Calculations on the HfPd$_2$P$_2$(11$\bar{2}$0) surface (P$\bar{3}$m1) (7.8 Å slab) with DFT (r2SCAN) yield a γ$_{surf}$ of 1.20 J m⁻².